DFT results

Task: estimate the r2SCAN meta-GGA result for Cu2Zn3Ga3 [R32, rhombohedral].
Answer: calculated band gap 0.00 eV

Q: What does GW (G₀W₀@PBE) give for Cs2Pb2AsP [R3m, rhombohedral]?
A: The calculated band gap is 0.68 eV.